Computed values

Q: What does r2SCAN+rVV10 give for single Re atom on freestanding pristine graphene (in its adsorbed configuration)?
A: The QTAIM charge of Re is 0.33 e, the Re magnetic moment (Hirshfeld) is 4.65 Bohr magnetons, the net spin moment is 5 Bohr magnetons and the shortest Re-C distance is 2.18 Å.

Task: estimate the r2SCAN+rVV10 result for Re/1H-MoS₂ monolayer with one upper-face S monovacancy (one Re atom, no substrate) (adsorbed state for incidence from below).
Answer: QTAIM charge of Re 0.71 e, Re magnetic moment (Hirshfeld) 1.83 Bohr magnetons, net spin moment 3 Bohr magnetons, shortest Re-S distance 2.21 Å and shortest Re-Mo distance 2.57 Å